Computed values

Within HSE06 on r2SCAN geometries, an In atom (bonded to 5 O; 3.47 Å from the defect) at an O vacancy holding one H (charge +1; as H on metal; the missing O was bonded to 2 In and 2 Ga; nearest metals Ga at 1.9 Å, In at 2.2 Å, Ga at 2.6 Å, In at 2.8 Å and In at 3.5 Å) in a-InGaZnO₄ model prepared by cooling at 270 K/ps (remark: such values missed their lab check, which had only other elements; a learned potential made the glass) is found to have a C_Q(¹¹⁵In) of -234 MHz.